HSE06 run on monoclinic ZrO2, C dopant on an O site (C_O), charge -1, spin 1/2, on the O site with 4 Zr at a mean 2.21 Å, about C1 symmetry, nucleus: Zr with 6 O at 2.05 to 2.31 Å and 1 C at 2.28 Å, 2.28 Å from the atom with the most spin (remark: this charge is never the stable one; the isotropic part lacks core polarization) finished: axial ⁹¹Zr hyperfine coupling b (A∥ = a + 2b) = -18.7 MHz